First-principles data

PBE+D3 gives a neutral Al vacancy in GaAlNAs [R3m] (28-atom cell) a density of states N(E) averaged over approximately E$_{F}$ ± 0.4 eV of 0.148 states/eV per atom. DFT-PBE predicts that a neutral Si vacancy (next to 4 Sn) in Sn2GeSi5 [R3m] (32-atom cell, from the pure elements) (remark: doubtful: it includes the strain energy of another functional's geometry) has an E$_{f}$ of 0.6 eV. PW91 predicts that a (100)-oriented surface of GePb$_{2}$ [I-4m2, #119] (4.7 Å thick film) has an E$_{vac}$ − E$_{F}$ of 3.7 eV. PBE+D4 gives a (101)-oriented surface of rutile-type O$_{2}$Si (4.5 Å thick film) an E$_{vac}$ − E$_{CBM}$ of 2.1 eV. As measured, O2Si (amorphous) has an electron affinity of 0.9 eV (298 K). DFT-PBEsol predicts that a (100)-oriented surface of CoFe$_{4}$ [C2/m, #12] (10.4 Å thick film) (remark: doubtful) has a specific surface energy of 3.6 J m⁻². GLLB-SC gives a 2D form of Bi$_{2}$Sb$_{2}$SeTe$_{5}$ [Pm, #6] (2L) a calculated band-gap energy of 0.9 eV. DFT-HSE06 predicts that a 2D form of NiPS$_{3}$ (remark: not the ground state) has a largest atomic spin magnetic moment of 1.555 Bohr magnetons. DFT-r2SCAN gives VW2SiGe5 [Cm] a volume of 15 Å³ per atom. PBE+D3(BJ) predicts that a 2D form of SSb$_{4}$Se$_{2}$Te$_{3}$ [Cm, #8] (2L) has a calculated lowest direct band-gap energy E$_{dir}$ of 0.476 eV. DFT-PBEsol predicts that a neutral Sr vacancy in SrAu2O4 [I41/a] (28-atom cell) has an average outward relaxation of the first-neighbor shell around the defect of 0.101 Å and a greatest distance moved by any host atom of 0.115 Å. PET-MAD-S 1.6 (machine-learned potential) gives a (001)-oriented surface of I$_{5}$La$_{3}$Si [P-1, #2] (9.1 Å thick film) a specific surface energy of 0.1 J m⁻². DFT (LDA) predicts that MgO$_{4}$PbSn$_{2}$ [I4mm, #107] has a volume of 17 Å³ per atom. DFT-PBEsol predicts that a (010)-oriented surface of F$_{2}$N$_{2}$SiZr [Fdd2, #43] (4.9 Å thick film) has a mean NN distance of 1.745 Å, an extent of the slab's atomic coordinates along the surface normal of 4.838 Å and a shortest nearest-neighbor distance of 1.651 Å. DFT-PBEsol gives a (001)-oriented surface of NbO$_{4}$Y [P2/c, #13] (5.3 Å thick film) an E$_{vac}$ − E$_{CBM}$ of 3.2 eV. PET-OMat-S+D3(BJ) (machine-learned potential) predicts that Y2ZnS4 [Fd-3m] has a speed of sound (longitudinal, polycrystalline) of 5.318 km s⁻¹, a polycrystalline transverse sound velocity of 2.690 km s⁻¹ and a θ$_{D}$^el of 315.3 K. DFT (LDA) predicts that neutral Y on the Sc site in O$_{3}$ScY [R3c, #161] (30-site supercell) has a calculated largest energy gap near the Fermi level of 4.471 eV and a calculated occupied-unoccupied gap of 4.471 eV. In the lab, O3ScY (phase not stated) shows a band gap of 5.8 eV (film, co-sputtered on Ge). PET-OMAD-S (machine-learned potential) predicts that As substituting for Ge in GeSi7 [Pm] (1 in 4) has an energy of substitution of 0.2 eV. MACE-MPA-0 (machine-learned potential) gives substitutional P on the O site (site 2 of 3) in Ir$_{3}$O$_{8}$Rh [Cmmm, #65] (1 in every 16 substituted) an energy of substitution of 2.1 eV. DFT-PBEsol predicts that a (001) film of InCl (about 9 Å thick, with Au for the outermost In) has an ionisation energy of 6.4 eV. r²SCAN+rVV10 gives a neutral Se vacancy (site 2 of 2) in gamma-InSe (28-site supercell) a calculated largest energy gap near the Fermi level of 0.840 eV and a calculated occupied-unoccupied gap of 0.840 eV. In the lab, undoped InSe (γ, R3m) shows a band gap of 1.26 eV (single crystal, 300 K, direct). DFT-r2SCAN gives a (11-20)-oriented surface of AsB$_{2}$Sb [R3m, #160] (8.9 Å thick film) a calculated lowest direct band-gap energy E$_{dir}$ of 0.756 eV. DFT-PBE gives a (001)-oriented surface of orthorhombic PtSi [Pnma, #62] (6.0 Å thick film) a mean NN distance of 2.426 Å, an extent of the slab's atomic coordinates along the surface normal of 4.906 Å and a shortest nearest-neighbor distance of 2.404 Å. DFT-PBE gives a (10-10)-oriented surface of AlN$_{3}$Sc$_{2}$ [P-3m1, #164] (8.1 Å thick film) an ionisation energy of 3.9 eV. PBE+D3(BJ) predicts that a neutral O interstitial in InTe [P63/mmc] (32-atom cell) has a greatest distance moved by any host atom of 0.803 Å.